Computed values

## IGZO (P2/m, monoclinic), vacant O site, with an ordered cation distribution, O site with local environment 1 Ga + 3 In, mean neighbour distance 2.15 Å, net spin moment 0 μB when the charge is +2 and 1 μB when it is +1, in a metastable geometry when it is +1
HISS results
remark: one charge is never the lowest (negative U); such values missed their lab check
vertical photoionisation energy for electron release from charge state +1: 1.63 eV
E$_{em}$ for hole capture at q = +1 (vertical, if radiative): 2.42 eV

## Chevrel-phase lanthanum molybdenum sulfide, crystal structure from r2SCAN
HSE06 + Boltzmann transport with a constant mean free path results
remark: the same calculation in r2SCAN missed its lab check; so anisotropic that a polycrystal's value can lie far from the mean
apparent charge-carrier density from the modulus of the mean Hall constant at 295 K: 0.396 ×10²² cm⁻³
ratio of Hall mobility to mean free path (in nm) at 295 K: 3.21 cm²/Vs

## reaction Si(CH3)2(OCH(CH2N(CH3)2)(CH3))* → dmap* + Si(CH3)2* on Cu(111), dmap: 1-dimethylamino-2-propoxide
harmonic transition-state theory on optB88-vdW//rev-vdW-DF2 results
remark: the same calculation in rev-vdW-DF2 missed its lab check on barriers
log10 k$_{fwd}$ (s⁻¹) at 200 °C: 1.1
log10 k$_{fwd}$ (s⁻¹) at 300 °C: 3.2
log10 k$_{fwd}$ (s⁻¹) at 400 °C: 4.8
log10 of the backward rate constant in site⁻¹ s⁻¹ at 300 °C and unit coverages: 9.0

## nickel monoaluminide (Pm-3m, cubic), unsupported (111) film with a thickness of 0.41 nm, made, 5-layer slab, Al-terminated on both sides
PBEsol on rescaled r2SCAN geometries results
remark: not checked against measurements
formation energy per atom relative to the bulk compound at 0 K (chemical potential of excess atoms taken from aluminum metal): 0.561 eV per atom
0 K surface excess energy per nominal area with a metallic Al reservoir for off-stoichiometric atoms: 1.58 J m-2

## o-Hf$_{0.5}$Zr$_{0.5}$O$_{2}$ (Pca2₁, polar), epitaxially strained to the (001) plane of the polar phase at -1% biaxial strain, in its own lowest-energy orientation, single Hf$_{16}$Zr$_{16}$O$_{64}$ SQS
r2SCAN+rVV10 results
effective number of nearest neighbors of Hf: 6.8
mean bond length at Hf sites: 2.126 angstrom
effective number of nearest neighbors of Zr: 6.8
mean bond length at Zr sites: 2.137 angstrom
effective number of nearest neighbors of O: 3.4
mean bond length at O sites: 2.130 angstrom

## dissociative ionization of gas-phase RuCl2(CO)4 by electron impact to give RuCl(CO)4⁺ + Cl + 2e⁻
r2SCAN-D4//ωB97X-D3(BJ) results
remark: not checked against measurements
E$_{th}$ (thermochemical, 0 K): 10.81 eV

## Sn$_{2}$IrCa (Cmcm, orthorhombic), r2SCAN-optimized geometry with lattice parameters a < c < b
r2SCAN + Boltzmann transport with a constant mean free path results
remark: not checked against measurements
Δρ$_{⊥}$/ρ$_{0}$ (orbital, averaged over three axes, Bλ = 100 T·nm): 1.6 %
Δρ$_{⊥}$/ρ$_{0}$ (orbital, averaged over three axes, Bλ = 1000 T·nm): 38 %
ordinary (orbital) longitudinal magnetoresistance averaged over three axes at a field–mean-free-path product of 100 T nm: 0.48 %
ordinary (orbital) longitudinal magnetoresistance averaged over three axes at a field–mean-free-path product of 1000 T nm: 9.5 %

## sapphire (alumina), Na atom occupying an Al lattice site, direction-averaged, q = -2, n$_{def}$ = 1e20 cm⁻³, carrier-phonon scattering not included
r2SCAN + T-matrix and Boltzmann transport results
remark: this method missed its lab check on dopants that give free carriers
κ$_{lat}$ at 300 K with the defects modeled as pure mass disorder: 39.4 W/(m K)